* WC-type niobium(III) nitride in P-6m2, S on the N site (S<sub>N</sub>), 1/18 substitution: PBEsol lattice constant a 2.957 Å, lattice constant c 2.879 Å, mean distance from the doped site to its 6 nearest neighbours 2.332 Å, change in volume per atom 2.412 %
* Ta<sub>2</sub>NbN<sub>3</sub> in P-6, Pb on the Ta site (Pb<sub>Ta</sub>) (3-fold site), 1/12 substitution: PBEsol lattice constant a 5.243 Å, lattice constant c 2.883 Å, mean distance from the doped site to its 3 nearest neighbours 2.315 Å, change in volume per atom 1.686 %
* BaTaAu<sub>4</sub>Al<sub>4</sub> in P4mm: PBE lattice constant a 4.326 Å, lattice constant c 10.81 Å
* HfZrN2 in P-1, Sc substituting for Zr, 1 in 8: r²SCAN lattice constant a 3.215 Å, lattice constant b 5.564 Å, lattice constant c 5.587 Å, mean distance from the doped site to its 6 nearest neighbours 2.267 Å, change in volume per atom -0.423 %
* Al<sub>5</sub>BN<sub>4</sub>P<sub>2</sub> in P3m1, S on the P site (S<sub>P</sub>) (3-fold site), 1/8 substitution: LDA lattice constant a 3.151 Å, lattice constant c 16.37 Å, mean distance from the doped site to its 3 nearest neighbours 1.998 Å, change in volume per atom -0.146 %
* IrPt<sub>3</sub>Si<sub>4</sub> in Pm, Ni on the Ir site (Ni<sub>Ir</sub>), 1/4 substitution: PBE lattice constant a 5.540 Å, lattice constant b 3.602 Å, lattice constant c 6.003 Å, mean distance from the doped site to its 10 nearest neighbours 2.606 Å, change in volume per atom -0.774 %
* MoGeSi in I4mm, W on the Mo site (W<sub>Mo</sub>), 1/9 substitution: PBEsol lattice constant a 3.247 Å, lattice constant c 8.009 Å, mean distance from the doped site to its 10 nearest neighbours 2.655 Å, change in volume per atom 0.077 %
* Cu<sub>4</sub>SnP<sub>10</sub> in R3m, Ge on the P site (Ge<sub>P</sub>) (site 4 of 4), 10% Ge-doped: r²SCAN lattice constant a 7.357 Å, lattice constant c 17.76 Å, mean distance from the doped site to its 3 nearest neighbours 2.350 Å, change in volume per atom 2.340 %
* NaBi, (110) slab, film thickness ~14 Å, {100}-oriented with respect to the parent cubic axes: PBEsol lattice constant a 4.806 Å, lattice constant b 4.809 Å, mean distance to the nearest neighbour 3.265 Å, height between the outermost atoms 12.50 Å
* ZrPtSi<sub>2</sub> in Pmc2<sub>1</sub>: PBEsol lattice constant a 3.046 Å, lattice constant b 6.922 Å, lattice constant c 6.145 Å, density 8.780 g/cm³, mean distance to the nearest neighbour 2.549 Å, shortest distance between two atoms 2.458 Å
* CoAuIn<sub>2</sub> in Cmmm: PBE lattice constant a 5.538 Å, lattice constant b 9.617 Å, lattice constant c 9.276 Å, density 9.792 g/cm³, mean distance to the nearest neighbour 2.766 Å, mean distance from Co to its 10 nearest neighbours 2.784 Å
* Si<sub>4</sub>GeSn<sub>3</sub> in Cm, Sb on the Ge site (Sb<sub>Ge</sub>), 1/4 substitution: PBE lattice constant a 8.434 Å, lattice constant b 8.497 Å, lattice constant c 5.965 Å, mean distance from the doped site to its 4 nearest neighbours 2.724 Å, change in volume per atom 1.718 %
* In2Ga3N5 in R3m, Sn substituting for In (site 1 of 2), 12.5% Sn: PBEsol lattice constant a 3.312 Å, lattice constant c 41.06 Å, mean distance from the doped site to its 4 nearest neighbours 2.057 Å, change in volume per atom 0.152 %
* CdInAlO<sub>4</sub> in R3m, Ag on the Cd site (Ag<sub>Cd</sub>), 1/4 substitution: PBE lattice constant a 3.339 Å, lattice constant c 27.54 Å, mean distance from the doped site to its 4 nearest neighbours 2.203 Å, change in volume per atom -0.389 %
* GeSc<sub>2</sub>Sb<sub>2</sub>Te<sub>7</sub> in P3m1, I on the Te site (I<sub>Te</sub>) (site 3 of 7), 1/21 substitution: rVV10 lattice constant a 4.271 Å, lattice constant c 24.20 Å, mean distance from the doped site to its 3 nearest neighbours 3.062 Å, change in volume per atom 0.865 %
* CoNiSi4 in P4/mmm, Ge substituting for Si, 6.25% Ge: PBEsol lattice constant a 3.785 Å, lattice constant c 5.348 Å, mean distance from the doped site to its 10 nearest neighbours 2.557 Å, change in volume per atom 0.962 %